We ran PET-OMat-S (machine-learned potential) on Y$_3$C$_2$Br (P$\bar{3}$m1) (under biaxial strain of -1.5% in the (0001) plane) (remark: without LO-TO splitting) and found that its highest phonon wavenumber at q = 0 (without LO–TO splitting) is 528 cm⁻¹.
When L12 PdAu$_3$ is calculated with DFT (PBEsol), the electronic density of states near the Fermi level (within about 0.2 eV) is 0.351 states/eV per atom.